Simulation summary

[r2SCAN meta-GGA] Cu2AuAl (P4/mmm): theoretical density = 10.65 g/cm^3, avg. NN distance rNN = 2.589 Å, cell parameter a = 3.127 Å, unit cell dimension c = 5.599 Å, Cu-site bond length averaged over the 13 nearest neighbours = 2.764 Å
[PET-MAD-S 1.6 (machine-learned potential)] CsBiH (C2/m): K0 = 9 GPa
[DFT (PBEsol)] Y2Ag4In3 (P-3m1): heat of formation = -0.34 eV atom⁻¹
[RS-DDH] SrZnS2O8 (P-3): calculated minimum vertical band gap = 9.287 eV
[GFN1-xTB (tight binding)] In2PAs (P4/mmm): second-order elastic constant C44 = 10.72 GPa, isotropic Poisson ratio (VRH) = 0.319
[PET-OMat-S (machine-learned potential)] MnCo5Al6 (Cmmm): softest optical mode frequency at q = 0 (negative if unstable) = 147.2 1/cm
[BLYP+D3] calcium dihydride (Fm-3m), +0.5% isotropic strain within the (001) plane: E_strain = 0.195 meV atom⁻¹, average in-plane normal stress (+ tensile, − compressive) = 0.465 GPa
[DFT-LDA] Au3AgSn3 (Cm), -0.5% isotropic strain within the (100) plane: calculated E_gap = 0.00 eV
[DFT (PBEsol)] LiRu3C (Pm-3m): isotropic Poisson ratio (VRH) = 0.300, longitudinal sound velocity vl (polycrystalline) = 6.634 km s⁻¹, polycrystalline shear wave velocity = 3.547 km s⁻¹, Debye temperature ΘD from the average sound velocity = 508.4 K
[HSE12] Ru7Co (Fm-3m), -0.8% isotropic strain within the (001) plane: mean atomic volume = 12.7 Å3/atom
[HSE06 hybrid DFT] Y2Ga3 (Cmcm): calculated E_gap = 0.00 eV
[PET-OMat-S (machine-learned potential)] Hf3VN (Pm-3m) (remark: without LO-TO splitting): highest optical phonon frequency at Γ = 563 1/cm
[r2SCAN+rVV10] VFe3 (I4/mmm), in the VPt3 lattice (remark: doubtful): net magnetic moment μ = 1.49 μB per atom
[vdW-DF2] Zr2V2C3N (R-3m), in the Ti2V2C3N lattice: calculated E_gap = 0.00 eV
[HSE06 hybrid DFT] Ca2CoNi3 (C2/m) (remark: doubtful: the cell isn't fully relaxed): heat of formation = -0.10 eV atom⁻¹
[HSE12] Ir6Zn3Al2Ga (Cmmm): calculated E_gap = 0.00 eV
[SevenNet-0+D3(BJ) (machine-learned potential)] HfTiN2O (I4mm): mean atomic volume = 15.6 Å3/atom
[sX-LDA] NaLiSc2S4 (P3m1), -4.5% biaxial (0001) strain at constant perpendicular cell length: calculated E_gap = 1.73 eV
[SevenNet-l3i5 (machine-learned potential)] SmTeF (P4/nmm): K0 = 80 GPa
[DFT (PBEsol)] Pb2Hf2ZrO8 (C2/m) (remark: doubtful): conduction-band effective mass = 1.27 m_0
[r2SCAN meta-GGA] GdY2Ag3In3 (Amm2): mean density of states in a window of roughly ±0.2 eV centred on EF = 0.404 states/eV per atom, spin polarization around the Fermi energy = -7.01 %, largest atomic spin magnetic moment = 6.871 μB
[DFT (PBEsol)] Nb3Ta2Mo2 (R-3m): mean density of states in a window of roughly ±0.2 eV centred on EF = 0.946 states/eV per atom, polycrystalline shear modulus in the Voigt-Reuss-Hill approximation = 55.35 GPa, polycrystalline Young's modulus (Hill) = 152.9 GPa, second-order elastic constant C11 = 276.0 GPa, second-order elastic constant C12 = 187.8 GPa, second-order elastic constant C13 = 174.4 GPa
[r2SCAN meta-GGA] Y4SiGeS2 (Cmmm): mean atomic volume = 23.3 Å3/atom
[DFT (PBEsol)] Ca2ZrS2Se2 (I4/mmm), at 1 gigapascals: mean density of states in a window of roughly ±0.2 eV centred on EF = 0.119 states/eV per atom